Simulation summary

r²SCAN run on interstitial H in amorphous In-Ga-Zn oxide (In:Ga:Zn = 3:2:1), charge +1, as a hydroxyl whose O is bonded to Ga at 1.86 Å, In at 2.19 Å, with the next O 1.76 Å from H (remark: a learned potential made the glass; this method's wavenumbers just missed their lab check) finished: harmonic ν(O-H) = 3155 cm⁻¹, O-H bond length = 0.995 angstrom, QB(H) = 0.64 e
rev-vdW-DF2 run on SiH3F* dissociation to SiH2F* + H* at the (321) surface of molybdenum (remark: it probably has a faster way to split) finished: Si-H bond length in the transition state (breaking bond) = 1.87 angstrom, abs(ν_imag) at the TS, rigid slab = 103 cm⁻¹, q_ads(TS), net Bader charge = -0.73 e, zero-point energy correction to the forward activation energy = -0.03 eV
PBE0-D3(BJ)//ωB97X-D3(BJ) run on EI fragmentation pathway TaO + e⁻ → Ta⁺ + O + 2e⁻ (gas phase) (remark: not checked against measurements; an atom's spin-orbit lowering may be too small) finished: thermochemical onset at 0 K = 15.16 eV
r2SCAN+rVV10 run on Ir(111)-(2×2) with 0.25 ML of O in fcc sites, surface Ir atom (bonded to 9 Ir, and to F of the adsorbate; 1.2 Å below the adsorbate-free surface's top heavy atom; one of 2 alike) beside intact adsorbed WF6, adsorbate coverage of 0.98 per nm² (remark: partly dissociated, with a bond stretched by over 18%; a bond of the surface opens) finished: shortest Ir-Ir bond distance = 2.66 angstrom, upper end of the Ir–Ir bond-length range = 2.75 angstrom, surface–adsorbate Ir–F bond length = 2.04 angstrom
LAK on r2SCAN geometries run on amorphous indium gallium zinc oxide with an atomic ratio of In:Ga:Zn = 1:3:2, Zn atom (neighbours O at 2.02, 2.08, 2.19 and 2.40 Å; H at 1.58 Å; nearest metal Zn at 2.81 Å; 1.58 Å from the defect) at interstitial H (charge -1; as H on metal; nearest metals Zn at 1.6 Å, Ga at 2.2 Å, Zn at 2.7 Å, Ga at 2.9 Å and In at 3.0 Å) (remark: such values missed their lab check; a learned potential made the glass; usually not the lowest form at this charge) finished: ⁶⁷Zn quadrupolar coupling constant C_Q = -35.5 MHz, electric-field-gradient (EFG) asymmetry η = 0.83
transition-state theory on HSE06-D3(BJ)//r2SCAN+rVV10 run on a-Si3N4 slab terminated by NH2 (4.3 nm⁻²) and NH (4.3 nm⁻²), bis(cyclopentadienyl)dihydridomolybdenum adsorbed, 1.16 nm² of surface per supercell (remark: not checked against measurements; one patch of a glass that a learned potential made; the slab has a lower form) finished: Arrhenius activation energy Ea,des for desorption of the intact molecule, T = 250 °C = 0.88 eV, 150 °C rate constant for desorption as the intact molecule, as log10(k/s⁻¹) = 6.7, 250 °C rate constant for desorption as the intact molecule, as log10(k/s⁻¹) = 8.7, 350 °C rate constant for desorption as the intact molecule, as log10(k/s⁻¹) = 10.1, 450 °C rate constant for desorption as the intact molecule, as log10(k/s⁻¹) = 11.0
HSE06 on r2SCAN geometries run on amorphous indium gallium zinc oxide with an atomic ratio of In:Ga:Zn = 3:1:2, Ga atom (bonded to 4 O; 2.51 Å from the defect) at interstitial H (charge +1; as a hydroxyl; nearest metals Zn at 2.5 Å, Ga at 2.5 Å, In at 2.6 Å, In at 2.8 Å and In at 2.9 Å) (remark: such values missed their lab check; a learned potential made the glass; the sign means little, as η is near 1) finished: gallium-71 quadrupolar coupling C_Q = 8.4 MHz
LC-ωPBE-D3(BJ)/SMD//B3LYP-D4 run on Ga(OH)2(H2O)-AsH2 + H2O2 reaction in water (Ga–As bond oxidation, cluster model of GaAs), 1 further explicit water, etchant at 1 mol/L, an alternative to the lowest path found, multistep oxidation (remark: this method missed its lab check; rough, as a constrained structure stands in for a saddle; the metal has fewer neighbors than in many solids, so may react far more easily than its film; the metal may hold too few waters; ωB97M-V's barriers on metals are below measured ones) finished: effective activation Gibbs energy at 25 °C (maximum rise above the lowest preceding minimum, reactants included) = 136.5 kJ/mol
r²SCAN run on sapphire (Al2O3), interstitial ruthenium atom (Ru(i)), net magnetization 1 μB (q = +3), 0 μB (q = +2), metastable geometry for q = +3 (remark: such barriers missed their lab check, and real ones can be far lower) finished: classical h⁺ capture barrier (CCD curve crossing, q_initial = +2) = 0.00 eV, hole capture barrier from Marcus theory (initial charge state +2) = 0.00 eV
r²SCAN run on cubic Y2O3 [Ia-3], Pd on Y's site, on the 8a site with 6 O neighbours at a mean 2.28 Å finished: minimum Pd–O interatomic distance in charge state -3 = 2.08 angstrom, Δr(Pd) from the lattice site, q = -3 = 1.28 angstrom
rev-vdW-DF2 run on NMe3 adsorbed on bare W(110), coverage 0.88 × 10¹⁴ cm⁻², molecular state finished: shortest N-W bond length between adsorbate and surface = 2.42 angstrom
HSE06 on r2SCAN+rVV10 geometries run on antipolar orthorhombic (Pbca) ZrO2 with Sc on 18.8% of the cation sites and compensating vacancies on 4.69% of the O sites, stress-free, one quasi-random Zr26Sc6O61 cell (remark: not checked against measurements) finished: calculated energy band gap (counting any defect levels) = 5.30 eV
harmonic transition-state theory on rev-vdW-DF2 run on reaction Rh(Cp)* + O* → Rh* + cyclo[CH(O)CHCHCHCH]* on Rh(111) (remark: this method missed its lab check on barriers; the saddle is only one stage's, and another may be higher; DFT didn't follow the whole path) finished: log10(kf/s⁻¹) at 200 °C, per site at unit coverages = -10.4, log10(kf/s⁻¹) at 300 °C, per site at unit coverages = -6.5, log10(kf/s⁻¹) at 400 °C, per site at unit coverages = -3.8, log10 of the reverse reaction rate per site in s⁻¹ at unit coverages and 300 °C = 4.0
RPBE//r2SCAN+rVV10 run on InF3 (01-12) surface, reaction In* + F* + SiCl4(g) → InCl* + SiFCl3(g) at a top In atom (originally bonded to 6 F), periodic surface cell, 1.17 nm² in area (remark: not checked against measurements) finished: reaction energy for uptake of the ligand = -0.68 eV
rev-vdW-DF2 run on bare Cu(111), ordered monolayer of the alkyne C20H38 (R-C≡CH → RCC* + ½ H2, R = octadecyl), 4.55 molecules per nm², 1 per cell (remark: this kind of calculation missed its lab check; such tilts were far too large) finished: off-normal tilt of the molecular chains = 40 °
r²SCAN run on 3C-SiC [F-43m], hydrogen dopant on a carbon site (H(C)) finished: minimum H–Si interatomic distance in charge state +3 = 1.95 angstrom, Δr(H) from the lattice site, q = +3 = 0.21 angstrom